Simulation summary

a Si DB with three O nearest neighbours near the interface of SiO2/4H-SiC, polar faces (4.6 Å into the amorphous SiO2 from interface 1, the Si face, (0001), of 4H-SiC against SiO2, total charge 0, reaction: Si• + H2 → Si-H + H) was studied in DFT-r2SCAN (remark: one path at one site in one model; the same calculation in HSE06 missed its lab check), where its forward barrier equals 0.45 eV, its reverse barrier equals 0.09 eV and its reaction energy (final less initial state) equals 0.36 eV.